Calculated properties

NiAs-type CoSb, neutral vacant Co site, Co-rich chemical potentials
functional: r2SCAN
unrelaxed formation energy: 0.30 eV
change of net moment: 0.2 μB